Computed values

1. clean Mo(110), band of the C-H stretch of CH3 bonded to C (one mode per cell) at the reacting site after the step Pt(MeCp)Me3 → Pt(MeCp)Me2* + Me*, slab model with a cell area of 1.1 nm²: PBEsol (remark: not checked against measurements; other bonds also changed, which the equation doesn't show; the product may have lower forms) IR band intensity per simulation cell (electric field along the surface normal) 1.4 km/mol
2. Si(100)-(2×1):H with one H bonded to each Si of every dimer, band of the bend of CH bonded to two C (mixed with the skeletal bend at C bonded to two C and Si; the 8th highest in wavenumber of 9 such; one mode per cell) at the reacting site after the step Si-H* + SiPh(OMe)3 → Si-SiPh(OMe)2* + MeOH, slab model with a cell area of 1.2 nm²: PBEsol (remark: not checked against measurements; the product may have lower forms; rough, from few k-points) in-plane infrared intensity I_x + I_y per cell 3.1 km/mol
3. α-cristobalite SiO2(101) surface with 4.9 single silanol groups per nm², band of the O-H stretch of weakly hydrogen-bonded OH bonded to Si (the highest in wavenumber of 3 such; one mode per cell) at the reacting site after the step Hf-O-H* + TiCl4 → Hf-O-TiCl3* + HCl (earlier: HfCl4 binds at O-H and loses Cl as HCl, then H2O replaces the grafted group's Cl with OH, releasing HCl (three times)), slab model with a cell area of 1.6 nm²: PBEsol (remark: not checked against measurements; the product may have lower forms) IR band intensity per simulation cell (electric field along the surface normal) 13 km/mol
4. a-Si3N4 surface model with NH2 and NH terminations (areal densities of 4.3 and 4.3 nm⁻², respectively), band of the symmetric N-H stretch of weakly hydrogen-bonded NH2 bonded to Si (mixed with the symmetric N-H stretch of weakly hydrogen-bonded NH2 bonded to Hf and Si; one mode per cell) at the reacting site after the step N-H* + HfCl4 → N-HfCl3* + HCl, slab model with a cell area of 1.2 nm²: rev-vdW-DF2 (remark: not checked against measurements; one small patch, and a learned potential made the glass; the product may have lower forms) IR band intensity per simulation cell (electric field along the surface normal) 5.9 km/mol
5. clean Rh(111), band of the symmetric C-H stretch of CH3 bonded to C (the lower in wavenumber of 2 such; one mode per cell) at the reacting site after the step ZnEt2 → ZnEt* + Et*, slab model with a cell area of 1.0 nm²: PBEsol (remark: not checked against measurements; the product may have lower forms) IR band intensity per simulation cell (electric field along the surface normal) 9.8 km/mol
6. hydroxylated α-Al2O3(0001), with 15.3 bridging OH per nm², band of the antisymmetric deformation of CH3 bonded to C (2 modes per cell) at the reacting site after the step O-H* + Ru(EtCp)2 → O-Ru(EtCp)* + EtCpH, 1.4 nm² cell: PBEsol (remark: not checked against measurements; the product may have lower forms) IR band intensity per simulation cell (electric field along the surface normal) 9.4 km/mol
7. clean Ir(111), band of the twist of CH2 bonded to two Ir (one mode per cell) at the reacting site after the step Me* → CH2* + H* (earlier: Me is adsorbed alone), slab model with a cell area of 1.0 nm²: r2SCAN+rVV10 (remark: not checked against measurements; other bonds also changed, which the equation doesn't show; the product may have lower forms) IR band intensity per simulation cell (electric field along the surface normal) 0.0 km/mol
8. Ge(100)-(2×1) surface made up of H–Ge–Ge–OH dimers with all OH groups on one side of the row, band of the antisymmetric C-H stretch of CH3 bonded to Si (6 modes per cell) at the reacting site after the step O-H* + SiMe3(NMe2) → O-SiMe3* + HNMe2, slab model with a cell area of 1.3 nm²: r2SCAN+rVV10 (remark: not checked against measurements; the product may have lower forms) IR band intensity per simulation cell (electric field along the surface normal) 21 km/mol
9. a-InGaZnO4 terminated by OH at an areal density of 6.9 nm⁻², band of the Ga-O stretch of OH bonded to Ga (one mode per cell) at the reacting site before the step O-AlCl2* + H2O → O-AlCl(OH)* + HCl (earlier: AlCl3 monomer binds at O-H and loses Cl as HCl), slab model with a cell area of 1.2 nm²: rev-vdW-DF2 (remark: not checked against measurements; one small patch, and a learned potential made the glass) IR band intensity per simulation cell (electric field along the surface normal) 5.9 km/mol
10. clean Ru(0001), band of the rock of CH3 bonded to Ru and Si (mixed with the rock of CH3 bonded to Si; the highest in wavenumber of 3 such; one mode per cell) at the reacting site after the step SiHMe3 → SiMe3* + H*, slab model with a cell area of 1.0 nm²: rev-vdW-DF2 (remark: not checked against measurements; the product may have lower forms) IR band intensity per simulation cell (electric field along the surface normal) 23 km/mol
11. 4H-SiC(0001), with one OH on each top Si atom, band of the Si-O stretch of OH bonded to Si (mixed with the motion of the slab's own bonds; bend of OH bonded to Si; 7 modes per cell) at the reacting site after the step O-H* + MoO2Cl2 → O-MoO2Cl* + HCl, 1.0 nm² cell: rev-vdW-DF2 (remark: not checked against measurements; an idealized termination; the product may have lower forms) IR band intensity per simulation cell (electric field along the surface normal) 60 km/mol
12. GaN(10-10) slab with a single H adsorbed on every top-layer N and a single NH2 on every top-layer Ga, band of the bend of NH bonded to three Ga (the lower in wavenumber of 2 such; one mode per cell) at the reacting site before the step N-H* + HfCl4 → N-HfCl3* + HCl, slab model with a cell area of 1.0 nm²: PBEsol (remark: not checked against measurements) IR band intensity per simulation cell (electric field along the surface normal) 0.1 km/mol